At the r2SCAN+D3(BJ) level, Br substituting for S (site 3 of 7) in TaMo3S7Se (space group P3m1) (1 in 28) shows a density of electronic states g(E) within roughly 0.4 eV on either side of the Fermi level of 0.119 states/eV per atom.
At the PBEsol+DMFT level, a thin (110)-oriented layer of Co1 Fe5 Ni4 (about 8 Å thick ({310} on the underlying tetragonal axes), with Pt for the outermost Fe) shows a largest persistent d-electron local moment in the paramagnet of 2.592 μ_B and an instantaneous d-shell moment (maximum over sites) of 2.801 μ_B.
According to r2SCAN, Ta substituting for Co in Co1 Sn2 (space group I4/mcm) (1 in 8) has a substitution energy of 0.3 eV.
At the r2SCAN+rVV10 level, a neutral Al-on-Sb antisite defect (site 1 of 6) in ordered Ga<sub>0.5</sub>Al<sub>0.5</sub>Sb (space group Pmm2) (24-atom cell, from the pure elements) (remark: doubtful: it includes the strain energy of another functional's geometry) shows a defect formation energy of 2.2 eV.
At the LDA level, the (110) face of zinc-blende BeO (13.4 Å film) shows an ionization potential of 7.5 eV.
At the LDA level, corundum-type V<sub>2</sub>O<sub>3</sub> (space group R-3c) shows a density of electronic states g(E) within roughly 0.4 eV on either side of the Fermi level of 0.863 states/eV per atom, a spin polarisation near the Fermi level of 42.06 % and a largest atomic spin magnetic moment of 1.046 μ_B. Experimentally, it has an ordered moment of 1.2 μB (for V).
At the r2SCAN level, Al1 As1 In5 P3 Sb2 (space group Pm) shows a ΔH<sub>f</sub> of -0.3 eV atom⁻¹.
According to PBEsol, a neutral Ag monovacancy (site 1 of 3) in Ag1 Cu2 (space group Cm) (36-atom cell) has a density of electronic states g(E) within roughly 0.4 eV on either side of the Fermi level of 0.301 states/eV per atom.
At the optB88-vdW level, the (100) face of Ru1 V4 W1 (space group Cmmm) (4.2 Å film) shows an electron work function of 4.8 eV.
According to LDA, the (11-20) surface of NaYSSe (space group R3m) (4.0 Å film) has a theoretical bandgap energy of 2.9 eV.
At the PBEsol level, Sb substituting for Nb in Nb3Au (space group Pm-3n) (8.33% Sb) shows a density of electronic states g(E) within roughly 0.4 eV on either side of the Fermi level of 0.961 states/eV per atom.
According to HISS, a neutral Ir monovacancy (site 3 of 3) in Ca2 Ir4 P3 Zn1 (space group P-4m2) (30-atom cell) has a density of electronic states g(E) within roughly 0.4 eV on either side of the Fermi level of 0.244 states/eV per atom.
According to HSE06, Ag4 Al7 Ca3 (space group P-1) has a density of electronic states g(E) within roughly 0.4 eV on either side of the Fermi level of 0.312 states/eV per atom.
At the r2SCAN level, the (100) face of Ga1 Ti1 Zn1 Zr1 (space group I-4m2) (4.1 Å film) shows an electron work function of 3.7 eV.
According to LDA, Fe substituting for Co in Co2 P1 Si1 Y1 (space group I4mm) (1 in 10) (remark: doubtful: it includes the strain energy of another functional's geometry) has a substitution energy of 0.1 eV.
At the GAM level, Cu1 Mn1 Si4 V10 (space group I-42m) (remark: doubtful: it includes the strain energy of another functional's geometry) shows a ΔH<sub>f</sub> of -0.7 eV atom⁻¹.
At the HSE06 level, a neutral As-on-Sb antisite (site 1 of 5) in In2Al4AsSb5 (space group P1) (24-atom cell) shows a theoretical maximum gap around the Fermi energy of 0.989 eV and a theoretical energy gap between occupied and unoccupied states of 0.989 eV.
At the r2SCAN level, a neutral Al monovacancy (site 2 of 5) in ordered In<sub>0.125</sub>Al<sub>0.875</sub>N (space group Cm) (32-atom cell, from the pure elements) shows a defect formation energy of 9.0 eV.
According to r2SCAN+rVV10, Zn substituting for Al in Al2 O3 (space group Pbcn) (1 in 16) (remark: doubtful: the cell isn't fully relaxed) has a substitution energy of 6.1 eV.
According to r2SCAN, the (111) face of F6 Pd1 Rb2 (space group Fm-3m) (9.9 Å film) has an ionization potential of 7.4 eV.
According to r2SCAN, KAsH (space group P1) has an average electron effective mass of 0.43 mₑ.
According to HSE06, Se substituting for As (site 2 of 4) in As4 B2 In3 Sb1 (space group P1) (1 in 16) (remark: doubtful: it includes the strain energy of another functional's geometry) has a substitution energy of 0.2 eV.
At the HSE06 level, a neutral As-on-Al antisite defect (site 2 of 4) in Al3 As1 P2 (space group P-4m2) (48-atom cell) shows a theoretical maximum gap around the Fermi energy of 0.479 eV and a theoretical energy gap between occupied and unoccupied states of 0.174 eV.
At the MACE-MPA-0 (machine-learned potential) level, Co4 Pd1 Sc5 (space group P4/mmm) shows a bulk modulus B of 119 GPa.
At the HISS level, Li2MgSi (space group F-43m) shows a theoretical maximum gap around the Fermi energy of 0.585 eV and a theoretical energy gap between occupied and unoccupied states of 0.585 eV.
According to MACE-MPA-0 (machine-learned potential), the (10-10) face of Al1 Au5 (space group P-62m) (4.3 Å film) has a γ<sub>surf</sub> of 0.8 J m⁻².
According to r2SCAN+SOC, Sn substituting for In in In2 Mg1 Sr8 (space group Immm) (1 in 6) has a density of electronic states g(E) within roughly 0.4 eV on either side of the Fermi level of 0.790 states/eV per atom.
At the r2SCAN level, the (110) surface of AgCu6 (space group Immm) (4.2 Å film) shows a γ<sub>surf</sub> of 1.4 J m⁻².
According to HSE06, the (110) face of Al5 Cu1 (space group Pmmm) (11.2 Å film) (remark: doubtful: it includes the strain energy of another functional's geometry) has a γ<sub>surf</sub> of 0.8 J m⁻².
According to HISS, the (110) surface of BaSr3S4 (space group P4/mmm) (15.2 Å film) (remark: doubtful: it includes the strain energy of another functional's geometry) has a γ<sub>surf</sub> of 0.4 J m⁻².
According to HISS, the (101) face of Ga2 Mo1 Nb2 (space group P4/mbm) (7.8 Å film) has a theoretical bandgap energy of 0.0 eV.
At the PBEsol level, Al2 B1 Ir6 (space group Fm-3m) shows a ΔH<sub>f</sub> of -0.4 eV atom⁻¹.